At the HSE06 ΔSCF on r2SCAN geometries level, a vacancy–hydrogen defect pair (V$_{B}$–H$_{i}$) in hexagonal BN (at the measured lattice, charge -2, atom: B with 4 N at 1.53 to 1.64 Å, 3.0 Å from the defect) (remark: such values missed their lab check, which had only other elements) shows a core-level B 1s binding-energy shift (relative to the perfect crystal) of -1.70 eV.